First-principles data

compound, space group, method, remark, magnetic moment per atom [μB per atom]
vacancy-ordered double perovskite Cs2PdBr6, Fm-3m, vdW-DF-cx, -, 0.00
AcAsO₄, P2₁/c, r2SCAN meta-GGA, -, 0.00
Lu₂OCl₄, P4₂/nnm, r2SCAN meta-GGA, -, 0.00
NaAs4O6Cl, P6/mmm, vdW-DF3-opt2, -, 0.00
ThNiCuGe₂ (thorium nickel copper germanide), I4̄m2, r2SCAN meta-GGA, -, 0.00
ZrCl₄ (zirconium chloride), Pca2₁, r2SCAN+rVV10, -, 0.00
RuIrP (ruthenium iridium phosphide), Pnma, DFT (PBEsol), -, 0.00
MoP (molybdenum phosphide), P6̄m2, r2SCAN meta-GGA, -, 0.00
scheelite-type SrMoO4, I41/a, r2SCAN meta-GGA, -, 0.00
AuSbTe₄, P2/m, r2SCAN+rVV10, -, 0.00
BeCN2, Cmc21, r2SCAN+rVV10, -, 0.00
NaBH₃, C2/c, r2SCAN meta-GGA, -, 0.00
Zr-Pt-Au compound ZrPtAu, I4mm, r2SCAN+rVV10, -, 0.00
CeThO₄ (cerium thorium oxide), R3̄m, r2SCAN+rVV10, -, 0.00
Li-Pt-Ga compound Li₂PtGa, F4̄3m, r2SCAN+rVV10, -, 0.00
Cd₂ZnCl₆ (cadmium zinc chloride), P3̄1m, r2SCAN+D4, -, 0.00
TlBi₂O₂Cl₅, Cc, HSE06+D3, -, 0.00
Hf₂CN, P4/mmm, r2SCAN meta-GGA, -, 0.00
Ta-Mo-Tl compound Ta₇Mo₂Tl, P4/nmm, r2SCAN+rVV10, -, 0.00
Y-Ni-Pb compound Y₂Ni₂Pb, Cmmm, r2SCAN+rVV10, -, 0.00
LiThSnSb, P4/nmm, r2SCAN+rVV10, -, 0.00
Cu₂Al₂SeS₃, Pm, r2SCAN+rVV10, -, 0.00
arsenopyrite-type CoSb₂, -, r2SCAN meta-GGA, -, 0.00
NdYTe₃ (neodymium yttrium telluride), Cmcm, r2SCAN meta-GGA, 4f moments left out, 0.00